DFT results

Task: estimate the harmonic transition-state theory on rev-vdW-DF2 result for the dissociation of adsorbed SiHI2 into adsorbed SiI2 and adsorbed H on the Si-terminated (021) surface of C49-TiSi2 (indexed with a < c < b) (remark: this method missed its lab check on barriers; an adsorbate has partly split; a lower path, on which other bonds change too, may exist).
Answer: log10 of the reverse rate constant in s⁻¹ at 300 °C, per site at unit coverages 6.9

Task: estimate the r²SCAN+rVV10 result for AlN (wurtzite), Ca content 16.7% and Si content 16.7% of cation sites ((0001) film, ε_xx = ε_yy = +1%, single SQS cell (Al32Ca8Si8N48)) (remark: not checked against measurements).
Answer: v_L along c at constant D 9.66 km s⁻¹

Task: estimate the a collision-limit estimate on CCSD(T)//PBE0-D3(BJ) result for the gas-phase reaction Fe(CO)4(SMe2) → Fe(CO)4 + Me2S (remark: not checked against measurements; a ground state's spin is unsure; a large T1 diagnostic).
Answer: log10 of an upper bound on the high-pressure rate constant in s⁻¹ at 200 °C 2.8, log10 of an upper bound on the high-pressure rate constant in s⁻¹ at 300 °C 5.8 and log10 of an upper bound on the high-pressure rate constant in s⁻¹ at 400 °C 7.9

Q: What does r²SCAN+rVV10 give for the reaction HfCp2Cl2 → C10H9Cl2Hf* + H* (by C-H scission; HfCp2Cl2 = dichlorobis(cyclopentadienyl)hafnium) on Pt(111) (clean surface) (in-plane cell area 1.07 nm²) (remark: its electronic state is in doubt)?
A: The q_B(reacting C, TS) from Bader charge analysis is -0.25 e and the q_B(reacting H, TS) from Bader charge analysis is 0.12 e.

Q: What does HSE06 ΔSCF give for a Si atom (bonded to 3 O at 1.61 to 1.68 Å and 1 Si at 2.36 Å; 1.4 Å from the defect's centre; 1.3 Å into the amorphous SiO2 from the SiO2/HfO2 interface nearest the channel's upper face) at an O vacancy (charge 0; 1.6 Å into the amorphous SiO2 from the SiO2/HfO2 interface nearest the channel's upper face) in a stack of HfO2/SiO2/Si(110) (remark: atoms' shifts narrowly missed their lab check; one small model of the interface; the frozen core made Si's shifts 12% too large in test molecules; includes this model's interface dipole)?
A: The silicon 2p core-electron binding energy relative to its average inside the Si with the defect absent is 2.93 eV.

Q: What does HSE06-D3(BJ)//r²SCAN+rVV10 give for the reaction Cu* + 2 Cl* + 2 THF(g) → Cu vacancy + CuCl2(THF)2(g) at a top Cu atom (originally bonded to 4 Cl) on CuCl2(001) facet (1.67 nm² slab cell) (remark: not checked against measurements; a lower magnetic state may exist; its electronic state is in doubt)?
A: The total reaction energy per atom removed is 2.11 eV.

Q: What does r²SCAN + transition-state theory with a kT/h prefactor give for an O vacancy near the interface of Al2O3 on GaN(0001) (0.8 Å into the amorphous Al2O3 from interface 1, the Ga face, (0001), of GaN against Al2O3, total charge +2, reaction: H in the O vacancy + H on a nearby anion → the vacancy + H2) (remark: one path at one site in one model; not checked against measurements)?
A: The lg(k_f/s⁻¹), ZPE-corrected, at 125 °C is -4.8, the lg(k_f/s⁻¹), ZPE-corrected, at 400 °C is 2.7, the log10(k_rev/s⁻¹) with zero-point energy correction at 125 °C is 7.6 and the log10(k_rev/s⁻¹) with zero-point energy correction at 400 °C is 10.0.

Task: estimate the r²SCAN-D4//ωB97X-D3(BJ) result for the gas-phase dissociative ionization e⁻ + RuH2F2 → RuH2F + F⁺ + 2 e⁻ (remark: not checked against measurements; a species has a lower, rearranged form).
Answer: reaction threshold energy from thermochemistry at 0 K 22.63 eV

Q: What does transition-state theory on optB88-vdW//r²SCAN+rVV10 give for trichloro(cyclopentadienyl)hafnium adsorbed on a full inhibitor layer of (dimethylamino)trimethylsilane (bound by SiMe3(NMe2) + H* → SiC3H9* + C2H7N; 2.8 per nm²), less one molecule per cell, on amorphous SiO2 with 4.1 OH per 100 Å² of surface (in-plane cell area 1.45 nm²) (remark: not checked against measurements; one patch of a glass that a learned potential made; the slab has a lower form; with estimated vibrations)?
A: The Arrhenius activation energy for molecular desorption (250 °C) is 0.85 eV, the log10(k_des/s⁻¹) for molecular desorption at 150 °C is 7.6, the log10(k_des/s⁻¹) for molecular desorption at 250 °C is 9.5 and the log10(k_des/s⁻¹) for molecular desorption at 350 °C is 10.8.

Q: What does r²SCAN give for a pair made of a hydrogen interstitial and silicon-site phosphorus (H_i–P_Si) in β-silicon nitride (M_tot = 0 μ_B at q = 0, M_tot = 1 μ_B at q = -1) (remark: it has rearranged away from the named sites; one charge is never the lowest (negative U); from an extrapolated curve; such values missed their lab check)?
A: The Franck–Condon relaxation energy in charge state -1 after a vertical transition from charge state 0 is 1.70 eV and the mean number of phonons emitted (Huang–Rhys factor) on relaxing in charge state -1 from the charge 0 geometry is 43.

Task: estimate the DD-r²SCAN result for a pair made of a sodium interstitial and a platinum substitutional (Na_i–Pt_Si) in diamond cubic silicon (M_tot = 1 μ_B at q = 0, M_tot = 0 μ_B at q = -1) (remark: the spin is unsure).
Answer: mass-weighted structural difference ΔQ = (Σ m_i ΔR_i²)^½ between charge states 0 and -1 1.77 amu^½ Å and max. atomic displacement, 0/-1 0.10 angstrom

Task: estimate the PBE0-D3(BJ) result for the gas-phase reaction IrF3 + H2 → IrHF2 + HF.
Answer: imaginary frequency of the transition state (absolute value) 1173 cm⁻¹, internuclear distance of the partially broken H-H bond in the activated complex 1.060 angstrom, Ir···F separation in the TS structure for the bond undergoing scission 2.009 angstrom, internuclear distance of the partially formed F-H bond in the activated complex 1.199 angstrom and internuclear distance of the partially formed Ir-H bond in the activated complex 1.710 angstrom

Task: estimate the PBE0-D3(BJ) on r²SCAN+rVV10 geometries result for the reaction Si-O + H2O → Si-OH + H-O of one molecule with one Si-O bond in amorphous carbon-doped silicon oxide (SiCOH) with a methyl/Si molar ratio of one third (represented by Si30C10O55H30) (scissile bond of 1.64 Å chosen to give a low-energy transition structure, attacked Si center bearing 3 O and 1 C, departing O 2-fold coordinated by Si with a bond angle of 124°) (remark: the same calculation in r2SCAN+rVV10 missed its lab check on reaction energies; the glass is a bond-switching model).
Answer: Δ_rE relative to the infinitely separated molecule and glass, negative if exoergic -0.33 eV

Q: What does GGA-PBEsol give for the Rh-Rh contact between fcc (001) faces with interfacial O at 6.9 at/nm² (layers listed bottom to top, close-packed directions aligned) (remark: the same calculation in r2SCAN missed its lab check; an idealized interface; the parted faces rebuild; a lower structure may exist)?
A: The W_sep at the weakest cut is 3.21 J m⁻².

Q: What does ωB97M-V/SMD//B3LYP-D4 with no outer waters give for the aqueous conversion of [Cu(C3H4N2)(H2O)5]²⁺ (octahedral, doublet, ligand bound by 1 ring N, protonated at ring N) to [Cu(C3H4N2)(H2O)4]²⁺ (square pyramidal, doublet, ligand bound by 1 ring N, protonated at ring N) (balanced by liquid water; ligand, in any protonation state: pyrazole) (remark: not checked against measurements)?
A: The Gibbs energy change under standard-state conditions at 25 °C is 7.1 kJ/mol.

Task: estimate the rev-vdW-DF2 result for the band of the rock of CH3 bonded to N (mixed with the rock of CH3 bonded to C; the highest in wavenumber of 3 such; 3 modes per cell) at the reacting site after the step N-H* + Hf(NEtMe)4 → N-Hf(NEtMe)3* + HNEtMe on AlN(10-10) passivated with one NH2 group on every outermost Al and one H atom on every outermost N (0.9 nm² per periodic cell) (remark: not checked against measurements; the product may have lower forms).
Answer: infrared intensity I_⊥ (per cell, field perpendicular to the surface plane) 4.4 km/mol

Task: estimate the r²SCAN result for a substrate-free layer, 3.01 nm thick, parallel to the (110) plane of cobalt disilicide (CoSi2) (Fm-3m) (16 monolayers).
Answer: relaxed interlayer spacing d_1,2 (layers numbered from the top) 1.831 angstrom, relaxed interlayer spacing d_2,3 (layers numbered from the top) 1.887 angstrom and relaxed interlayer spacing d_3,4 (layers numbered from the top) 1.871 angstrom

Q: What does r²SCAN give for oxygen-site boron (BO) in periclase (magnesium oxide) (remark: the spin is unsure)?
A: The number of singly occupied orbitals in the +5 charge state is 0.0, the number of singly occupied orbitals in the +4 charge state is 1, the number of singly occupied orbitals in the +3 charge state is 0.0, the number of singly occupied orbitals in the 0 charge state is 3, the number of singly occupied orbitals in the -1 charge state is 2 and the number of singly occupied orbitals in the -2 charge state is 1.

Task: estimate the r²SCAN with HSE06 band edges result for Cr on Ga's site in beta-Ga2O3 (C2/m) (on the 4i site with 6 O neighbours at a mean 2.00 Å, in the growth that favours it most, with chemical potentials relative to the elements of -1.09 eV for Cr and -0.17 eV for Ga) (remark: a lower state may be missing; the defect may not keep this charge in a larger cell; an unsure finite-size correction; not checked against measurements).
Answer: defect formation energy at the valence band maximum (q = +3) -2.14 eV

Q: What does rev-vdW-DF2 give for an anti-aligned PtS2-on-GaS bilayer in the AbbA CbA registry (stacking sequence read from the bottom up, capital letters denote anions, lattice-matched by strain) (remark: not checked against measurements)?
A: The VBM energy with the top-side vacuum level set to zero is -6.209 eV and the E_C − E_vac,top is -4.806 eV.

Q: What does GGA-PBEsol give for polar orthorhombic (Pca21) ZrO2 with Sr on 3.12% of the cation sites and compensating vacancies on 1.56% of the O sites (Zr31SrO63 SQS (one configuration), (001) film strained biaxially by 0%, collective polarization reversal, anions crossing the cation planes, Pbcm-mediated) (remark: the same calculation in r2SCAN+rVV10 missed its lab check; real films switch at far lower fields)?
A: The homogeneous-switching coercive field from the path's steepest slope, forward is 15.3 MV/cm and the backward intrinsic coercive field (maximum-slope estimate from the switching path) is 15.2 MV/cm.

Task: estimate the rev-vdW-DF2 result for substitutional Sb at a site 2.1 Å below the Ru(0001) surface (remark: this method missed its lab check on pure metals).
Answer: reaction energy of Sb-for-Ru substitution by SbH3 gas, with 3/2 H2(g) and solid Ru as by-products -0.46 eV and solute segregation energy (zero at the corresponding site 4.2 Å deep, negative where this site is more stable) -0.02 eV

Q: What does GGA-PBEsol give for rutile TiO2 with 2 Sc for Ti and 2 interstitial Li in 8 formula units (lowest arrangement found, stress-free, space group C2, the ideal rutile cell's axes a ≤ b) (remark: not checked against measurements)?
A: The a-axis lattice constant is 4.728 angstrom, the unit-cell dimension b is 4.815 angstrom, the unit-cell dimension c is 2.982 angstrom, the cell volume per formula unit is 33.89 Å³ and the maximum deviation of the cell angles from 90° is 3.3 degrees.

Q: What does r²SCAN give for Sc-Nb co-doped Pbcn HfO2 (6.25 cat.% Sc, 6.25 cat.% Nb) (zero stress, one Hf28Sc2Nb2O64 special quasirandom structure (SQS)) (remark: not checked against measurements)?
A: The smallest of the three pseudocubic lattice parameters is 4.893 angstrom, the intermediate edge length of the pseudocubic cell is 5.211 angstrom and the longest pseudocubic lattice parameter is 5.734 angstrom.

Task: estimate the rev-vdW-DF2 result for the decomposition of chemisorbed or physisorbed CH2NH to surface-bound CH2N and H on Al/Rh-terminated RhAl(110) (remark: this method missed its lab check).
Answer: forward activation barrier from the adsorbed reactant 0.82 eV and TS energy vs. gas-phase reactant -0.55 eV

Q: What does one-shot HSE06 on r²SCAN+rVV10 orbitals and geometries give for a free-standing (100) film of 6 cation layers cut from monoclinic (P21/c) HfO2 (with 1 H2O taken up on each face per 27 Å² cell) (remark: not checked against measurements; sensitive to the arrangement of H)?
A: The ΔIP vs. bare film (bulk VBM reference, mean of both surfaces) is -1.00 eV.

Task: estimate the r²SCAN result for an In atom (bonded to 5 O; 3.14 Å from the defect) at interstitial H (charge -1; as a hydroxyl; nearest metals In at 2.4 Å, In at 2.6 Å, In at 2.6 Å, In at 2.9 Å and In at 3.0 Å) in amorphous indium-zinc oxide (5:1 In:Zn) (remark: not checked against measurements; a learned potential made the glass; it may ionize in a larger cell; metals trap two of the electrons, and in HSE06 such forms are almost never as stable as charge +1; includes a lasting rearrangement of the glass; without the cell's charged background, about 0.2 eV higher per unit of positive charge; with the core hole its sign may differ).
Answer: ΔE_B(In 1s, initial state) with respect to the pristine-film In average 0.09 eV and In 1s binding energy shift in the initial-state approximation, relative to the same atom without the defect 0.17 eV

Q: What does ωB97M-V//ωB97X-D3(BJ) give for O⁺ elimination from ReO3(NH2)⁺ in vacuum to yield ReO2(NH2) (remark: not checked against measurements)?
A: The dissociation energy at 0 K is 8.49 eV.

Q: What does r²SCAN+rVV10 give for an unsupported 4-cation-layer ZrO2 (110) slab cleaved from the tetragonal P42/nmc phase (orientation given in the axes of a 3.6 × 3.6 × 5.2 Å cell, both faces clean, constrained to its original symmetry) (remark: not checked against measurements; keeps its phase only while its symmetry is held)?
A: The layer-averaged cation Bader charge (cation layer 1 from the surface, mean of top and bottom) is 2.61 e and the layer-averaged cation Bader charge (cation layer 2 from the surface, mean of top and bottom) is 2.67 e.

Q: What does G₀W₀@r²SCAN + r²SCAN+rVV10 relaxation energies give for hafnium-site silicon (SiHf) in 1T-hafnium disulfide (remark: a charge may not be stable; not converged with the cell's size; not checked against measurements)?
A: The charge-state transition level (0/−1) referenced to the VBM is 1.73 eV.

Q: What does HSE06+rVV10 on r²SCAN+rVV10 geometries give for one Fe atom on free-standing monolayer 1T-SnS2 with two S vacancies, one in each face and as close as they can be (remark: the same calculation in r2SCAN+rVV10 missed its lab check; a lower state that displaces an atom of the sheet isn't counted)?
A: The E_bind at the most favourable binding site, free-atom reference, positive when bound is 3.22 eV and the energy at the most stable site relative to an adatom on the pristine sheet is -0.24 eV.

Q: What does transition-state theory on optB88-vdW//r²SCAN+rVV10 give for the reaction [C5H14NSi]* + HfCp(OMe)3 → OMe* + [C5H14NSi]Hf(C5H5)(OMe)2* (HfCp(OMe)3 = (cyclopentadienyl)trimethoxohafnium) at a full inhibitor layer of (dimethylamino)trimethylsilane (bound by SiMe3(NMe2) → SiC5H14N* + ½ H2; 2.0 per nm²) on W(110) (clean surface) (A = 1.48 nm², P = 10 Pa) (remark: not checked against measurements; with estimated vibrations)?
A: The log10 k_fwd (k_fwd in s⁻¹, adsorbed reactant) at 250 °C is -15.6.